| crystal | space group | functional | Re(ε) at 633 nm | dielectric loss factor ε″ at 633 nm wavelength |
|---|---|---|---|---|
| La-Pt-Cu-Zn compound La2Pt3CuZn4 | P-4m2, no. 115 | r2SCAN meta-GGA | -8.6 | 12 |